Computed values

RPBE run on O diffusion along the Σ9 (111)/(-1-15)[1-10] asymmetric tilt grain boundary in fcc Cu (remark: the same calculation in r2SCAN missed its lab check) finished: energy penalty for substitutional occupancy by O relative to its most stable state there = 0.26 eV, energy of interstitial O above the most favourable O configuration there = 0.00 eV